Simulation summary

r²SCAN ΔSCF on r²SCAN+rVV10 geometries run on F-terminated Si(100)-(2×1) (one F per dimer atom), Hf atom (bonded to 4 Cl, and to F of the surface) of intact adsorbed HfCl4, coverage 0.85 per nm² (remark: not checked against measurements; at best metastable, as a reacted form is lower; less sure for a transition metal in a compound) finished: initial-state contribution to the Hf 4f7/2 core-level shift relative to Hf bonded to 4 Cl in gas-phase HfCl₄ = 0.40 eV